With HSE06, we obtain for PbIn2F4 (#139) a calculated smallest valence-to-conduction band gap at the same k-point of 2.594 eV. Calculations on a (010)-oriented surface of ordered GaP0.5As0.5 (#11) (9.8 Å thick film) with r²SCAN yield a calculated smallest valence-to-conduction band gap at the same k-point of 1.146 eV. Experiment gives GaP0.5As0.5 (alloy, F-43m) a smallest direct gap of 2.04 eV (polycrystal, 1e+17 carriers per cm³, 300 K, electroreflectance).